crystal & theory & remark & result \\
\hline
Pnma Ca$_{2}$Ge (001) covered by Pm-3m SrTl (100) & r2SCAN+rVV10 & this method failed a lab check: work of separation & interface separation energy 1.39 J m-2 \\
F-43m SiC (110) covered by Fm-3m GeTe (100) & r2SCAN+rVV10 & - & interface separation energy 1.66 J m-2; shortest film–substrate distance 2.08 angstrom; interface dipole (ID) -0.269 eV \\